Calculated properties

DFT-PBE gives In2Mg2O5 (space group C2/m) a crystal density of 5.371 g/cm³, a mean NN distance of 2.095 Å, a unit-cell edge length a of 13.49 Å, a unit-cell parameter b of 3.165 Å, a lattice parameter c of 10.50 Å and a β (conventional cell) of 99.05 degrees.
When Se (P3121) is measured, the density is 4.79 g/cm³ (α, blue, hexagonal, 293 K) and a = 4.36, c = 4.95 Å (gray, 298 K). PBE+D3(BJ) predicts that Se (space group P3121) has a crystal density of 5.418 g/cm³, a mean NN distance of 2.445 Å, a unit-cell edge length a of 4.041 Å, a lattice parameter c of 5.135 Å and a minimum pair distance r_min around Se sites of 2.445 Å.